Q: What does HSE06 (partly with r²SCAN force constants) + T-matrix and Boltzmann transport give for Zr on C's site in 4H-SiC (P63mc) (4H polytype, quasi-cubic (k) C site, charge +1, 1 unpaired electron, Zr relaxed off the site, no free-carrier scattering, 1e20 defects/cm³, 300 K, relaxation-time approximation) (remark: the same calculation in r2SCAN missed its lab check on dopants that give free carriers; the defect's scattering is probably a little low; leaves out scattering by the defect's spin or reorientation; from a small supercell, whose images affect the defect strongly)?
A: The cut-off frequency below which phonon modes account for 50% of the lattice heat conduction is 2.1 THz and the Λ$_{ph}$ at 50% cumulative κ$_{ph}$ is 2400 nm.